Task: estimate the HSE06 result for Li on Al's site next to a vacancy of N in wurtzite AlN [P63mc] (charge -2, spin 1/2, about Cs symmetry, nucleus: Al with 4 N at 1.86 to 1.91 Å, 5.86 Å from the atom with the most spin, mean of 2 alike) (remark: the isotropic part lacks core polarization).
Answer: isotropic hyperfine parameter a for ²⁷Al 14.8 MHz and ²⁷Al dipolar hyperfine coupling b (A∥ = a_iso + 2b) 1.32 MHz

Q: What does r2SCAN+rVV10 give for the etch step (*Ge)GeI3 + I(g) → *Ge• + GeI4(g) (I• breaking the last Ge-Ge back bond) on H-terminated Ge(111) with one H per top-layer Ge atom (periodic surface cell, 1.25 nm² in area) (remark: not checked against measurements; without the halogen atom's spin-orbit coupling)?
A: The reactant adsorption energy before reaction (negative means binding) is -0.57 eV and the reaction energy from the separated reactants to the separated products, at the best site found is -0.04 eV.

Task: estimate the r2SCAN+rVV10 result for an MFM capacitor at V = 0 (film: Pca21 ZrO2 (001), both electrodes: TiB2 (0001) with B termination) (8 cation planes thick, AlB2-type TiB2 strained to fit the film, abrupt single-domain model, polarization counted from cubic fluorite, at the interface that the polarization points away from) (remark: not checked against measurements).
Answer: d(outermost film cations–first electrode plane) 2.61 Å, intralayer buckling of the electrode's 1st layer 0.23 Å, electrode Bader charge (half nearest the interface) 4.27 e/nm², mean Bader charge q_Bader of the film's outermost O -1.49 e and maximum O–cation rumpling at the film's termination (positive for O outward) 1.39 Å

Task: estimate the r2SCAN+rVV10 on rescaled r2SCAN geometries result for S trapped at a vacancy of Al in Ni3Al [Pm-3m] (S next to 12 Ni, including the vacancy's formation, S taken from H2S with release of H2, removed Al referred to the pure element) (remark: not checked against measurements; run without spin, though r2SCAN would give the crystal moments).
Answer: solution energy E_sol excluding zero-point energy 2.13 eV and heat of solution with the ZPE correction calculated in r2SCAN 2.03 eV

Q: What does r2SCAN give for Se at the Cu/TiN coincidence phase boundary with (111) planes facing each other and N-terminated TiN (solute on the most open Cu site, one per 0.66 nm², 4:3 cell match, 30° rotation, TiN strain -2.4% and -2.4%) (remark: not checked against measurements; an idealized interface, with no sites tried inside the TiN)?
A: The energy of the segregated solute minus that of the solute on a substitutional site in bulk Cu is 0.28 eV.

Task: estimate the PBEsol result for the band of the O-H stretch of OH bonded to Hf (the lower in wavenumber of 2 such; one mode per cell) at the reacting site after the step Hf-O-H* + SiMe3(NMe2) → Hf-O-SiMe3* + HNMe2 (earlier: HfCl4 binds at O-H and loses Cl as HCl, then H2O replaces the grafted group's Cl with OH, releasing HCl (three times)) on low-cristobalite SiO2(101) (single-silanol coverage: 4.9 nm⁻²) (computational cell 1.6 nm² in area) (remark: another conformer than in r2SCAN+rVV10; the product may have lower forms).
Answer: mean length of the bonds involved in the stretch 0.972 Å

Q: What does PBEsol on rescaled r2SCAN geometries give for (111) cleavage through a layer of substitutional N on Si sites in CoSi2 [Fm-3m] (fluorite lattice, N sheet at 2.05 per nm² = 1 per 4 2D primitive cells, neutral cell, interplanar spacing at the cut 1.53 Å, Si termination on both cleaved faces) (remark: not checked against measurements; may be of another magnetic state)?
A: The rigid ΔW_sep per N atom (doped minus pure crystal) is 0.22 eV, the critical stress σc for rigid cleavage, estimated at the r²SCAN peak-stress opening is 30.8 GPa and the relative change in cohesive strength vs. the pure crystal (estimated at the r2SCAN peak-stress separation) is 5.6 %.

Task: estimate the RPBE//r2SCAN+rVV10 result for the ligand transfer F* + AlCl(CH3)2 → Cl* + AlF(CH3)2, which hands Cl to the added Zn atom (originally bonded to 5 F) on ZnF2(110) carrying one additional ZnF2 formula unit (periodic surface cell, 1.65 nm² in area) (remark: not checked against measurements; the product has a lower form).
Answer: ΔE_rxn (separated reactants → separated products) -0.80 eV and energy of the desorbed gaseous product relative to its adsorbed state 0.84 eV

Q: What does r2SCAN give for Nb_Al in yttrium aluminum garnet (Y3Al5O12) (site 16a, first coordination shell 6 × O, average site–O distance 1.92 Å) (remark: the spin is unsure)?
A: The local magnetic moment on the Nb atom in charge state 0, within its PAW sphere is 1.47 μB, the local magnetic moment on the Nb atom in charge state -1, within its PAW sphere is 1.86 μB and the local magnetic moment on the Nb atom in charge state -2, within its PAW sphere is 1.53 μB.

Task: estimate the PBEsol with spin–orbit coupling + Landauer transport result for interstitial C atom at the boundary between fcc Ir grains meeting on (1 -4 1)/(-11 -4 5), asymmetric Σ27, 35.4° (MLIP stability rank 134/148 (rank 1 most stable), solute coverage 1.06 atoms/nm²) (remark: the same calculation in r2SCAN missed its lab check on pure metals' clean boundaries).
Answer: impurity-induced excess boundary resistance (resistance × area) 0.019 fΩ m², specific resistance (resistance × area) 0.667 fΩ m², mean electron reflectivity seen from the (1 -4 1) grain 56.5 %, mean electron reflectivity seen from the (-11 -4 5) grain 56.2 % and Landauer G/A 0.8439 ×10¹⁵ S/m²

Task: estimate the LAK ΔSCF on r2SCAN geometries result for an O atom (neighbours Zn at 1.98 Å (which has 4 O), Zn at 2.00 Å (4 O), In at 2.08 Å (5 O), In at 2.29 Å (6 O)) in amorphous ternary oxide containing indium and zinc in a mole ratio of 1 to 5 (melt-quench model no. 5, without defects) (remark: not checked against measurements; a learned potential made the glass).
Answer: ΔEB(O 1s) with respect to the pristine-film O average -0.21 eV

Task: estimate the r2SCAN result for Zr diffusion along the Σ13 (320)[001] symmetric tilt grain boundary in fcc Cu (remark: this method missed its lab check).
Answer: migration energy of the Zr–vacancy pair on Cu sites along [001] 1.44 eV, migration energy of the Zr–vacancy pair on Cu sites along [2-30] 2.14 eV and Zr interstitial(cy) migration barrier along [001] 1.83 eV

Task: estimate the DLPNO-CCSD(T)/CBS//B3LYP-D4 plus ωB97M-V/SMD solvation result for the aqueous cleavage of the Si-O bond of Si(OSiH3)F2-OSiH3 (a cluster model of SiO2) by HF (2 further explicit waters, etchant at 1 mol/L, associative path) (remark: this method missed its lab check).
Answer: ΔG‡ for Si-O bond cleavage via TS3 measured from the separated reactants at 25 °C 46.3 kJ mol⁻¹ and Gibbs free energy of the product complex relative to the separated reactants at 25 °C 35.5 kJ mol⁻¹

Task: estimate the r2SCAN result for a Ga atom (bonded to 4 O; 3.46 Å from the defect) at an O vacancy with one H 2.4 Å away (charge -1; as H on metal; the missing O was bonded to 1 Ga and 2 Zn; the metals nearest to the vacant site are Ga at 1.4 Å, Zn at 1.6 Å, Zn at 1.7 Å, Ga at 3.3 Å and Ga at 3.4 Å) in amorphous ternary oxide containing gallium and zinc in a mole ratio of 1 to 1 (remark: not checked against measurements; a learned potential made the glass; metals trap two of the electrons; without the cell's charged background, about 0.2 eV higher per unit of positive charge; with the core hole its sign may differ).
Answer: Ga 1s binding energy shift in the initial-state approximation, relative to the Ga mean in the pristine film -0.29 eV and Ga 1s binding energy shift in the initial-state approximation, relative to the same atom without the defect -0.32 eV

Task: estimate the r2SCAN molecular dynamics result for the recoil ejection of Al from the surface of fluorinated α-Al2O3(0001), with 5.1 terminal F and 5.1 bridging F per nm² (kick along the outward normal to the Al atom, which has 5 Al-O and 1 Al-F bonds to the surface and lies 3.24 Å below the highest atom, 1.37 nm² cell at 0 K, one trajectory after a recoil of 24.94 eV).
Answer: local magnetic moment in the atomic spheres of the Al at 33.89 fs 0.29 μB, local magnetic moment in the atomic spheres of the Al at 39.78 fs 0.09 μB, local magnetic moment in the atomic spheres of the Al at 47.28 fs 0.00 μB, local magnetic moment in the atomic spheres of the Al at 55.07 fs 0.00 μB, local magnetic moment in the atomic spheres of the Al at 61.79 fs 0.00 μB and local magnetic moment in the atomic spheres of the Al at 70.11 fs 0.00 μB

Q: What does r2SCAN molecular dynamics give for the recoil ejection of In from the surface of reconstructed a-InGaZnO4 surface with OH (momentum imparted along the outward normal to In lying 2.19 Å below the uppermost atom and held to the surface by 6 In-O bonds, 1.16 nm² surface cell at 0 K) (remark: not checked against measurements; may be off, as the trajectory didn't conserve energy well; it passes close to another atom; a learned potential made the glass)?
A: The threshold kick energy for the In to escape as In(OH)3 is 9.97 eV.

Q: What does RPBE//r2SCAN+rVV10 give for the reaction Ni* + 2 F* + HNMe2(g) → Ni vacancy + NiF(NMe2)(g) + HF(g) at a top Ni atom (originally bonded to 5 F) on NiF2 (110) surface (periodic surface cell, 1.20 nm² in area) (remark: r2SCAN+rVV10 missed its lab check on which materials etch)?
A: The overall reaction energy, normalised to the number of atoms removed is 2.79 eV.

Task: estimate the r2SCAN+rVV10 result for the reaction Si-C + HBr → Si-Br + H-C of one molecule with one Si-C bond in hydrogenated amorphous silicon carbide (SiC:H) with 42% H (modelled as Si40C44H60) (at one 1.92 Å bond picked as typical, with the attacked Si bonded to 4 C, and the leaving C to 2 H and 2 Si at angles of 103°, 109° and 120° to the bond) (remark: this method missed its lab check on reaction energies; the glass is a bond-switching model).
Answer: reaction energy relative to the gas-phase molecule and the pristine glass (negative = exothermic) 2.25 eV

Q: What does r2SCAN give for N on P's site next to O on P's site in zinc-blende GaP [F-43m] (charge 0, Cs symmetry, local vibrational mode: the 3rd highest of 5)?
A: The harmonic ¹⁴N → ¹⁵N isotope shift for the defect N atom is -13.3 cm^-1.

Q: What does r2SCAN give for interstitial In in amorphous ZrB2 (optimized from starting points in the largest free-volume pockets, avg. over sites) (remark: a learned potential made the glass)?
A: The net Bader charge on In in the relaxed resting position is -0.13 e, the Bader volume of In at its equilibrium site is 18.8 Å³, the atomic magnetic moment of In at a local energy minimum is 0 μB and the d_min(In–X) at rest, X = any neighbouring atom is 2.29 Å.

Q: What does rev-vdW-DF2 give for the reaction Si2Cl6* → SiCl2SiCl3* + Cl* on Si-terminated Mo3Si(110) precovered with 3.0 CO per nm² (1.35 nm² cell) (remark: this method missed its lab check on clean surfaces' barriers; any barrier to entering the layer is left out; DFT didn't follow the whole path)?
A: The ETS − E(gas-phase reactant) is -0.61 eV.

Task: estimate the r2SCAN+rVV10 result for Mg/La co-doped SrZrO3 perovskite (1 Mg replacing Zr and 2 La replacing Sr per 8 f.u.) (most favorable arrangement found, cell and ions relaxed, space group P1, referred to pseudo-cubic axes a ≤ b ≤ c) (remark: not checked against measurements).
Answer: a 4.081 Å, lattice constant b 4.086 Å, c-axis lattice constant 4.087 Å, V_cell/Z 68.16 Å³, average bond angle at anions shared by neighboring octahedra 153.9 deg and max. cell-angle deviation from 90° 0.6 deg

Q: What does r2SCAN molecular dynamics give for the recoil ejection of H from the surface of Si(110), with one H on each top Si atom, then modified (added H: 1.6 per nm²) (kick along the outward normal to the H atom, which has 1 H-Si bond to the surface and is outermost, 1.25 nm² cell at 0 K, one trajectory after a recoil of 3.901 eV)?
A: The kinetic energy of the hydrogen atom's motion normal to the surface at 2.07 fs into the trajectory is 2.86 eV, the kinetic energy of the hydrogen atom's motion normal to the surface at 4.69 fs into the trajectory is 1.43 eV, the kinetic energy of the hydrogen atom's motion normal to the surface at 8.47 fs into the trajectory is 0.64 eV and the kinetic energy of the hydrogen atom's motion normal to the surface at 13.69 fs into the trajectory is 0.32 eV.

Q: What does r2SCAN+rVV10 give for one S atom on free-standing graphene with a four-atom hole (one C and its three neighbours) (at the saddle point for passage through the sheet) (remark: bonds of the sheet break open)?
A: The net magnetic moment is 0.00 μB.